Simulation summary

| Compound | Case | Functional | Remark | Calculated gap of the cell at Γ (before the molecule comes) [eV] | Calculated gap of the cell at Γ (with the molecule beside it, before it reacts) [eV] |
|---|---|---|---|---|---|
| vitreous LaAlO₃ | reaction Al-O + CH3OH → Al-OCH3 + H-O of one molecule with one Al-O bond, at a representative 1.75 Å Al–O bond, attacked Al coordinated by 4 O, leaving O by 2 Al and 2 La at 85°, 121° and 126° to the bond | PBE0-D3(BJ) on r2SCAN+rVV10 geometries | a learned potential made the glass | 6.00 | 5.86 |
| amorphous SiOCN with 11 at.% H (Si₄₀O₄₀N₁₈C₁₀H₁₄ model) | reaction Si-N + H2S → Si-SH + H-N of one molecule with one Si-N bond, one typical 1.74 Å bond, attacked Si coordination: 3 O + 1 N, leaving N coordination: 1 H + 2 Si, angles to the bond at that N: 107°, 139° | PBE0-D3(BJ) on r2SCAN+rVV10 geometries | the glass is a bond-switching model | 6.67 | 6.25 |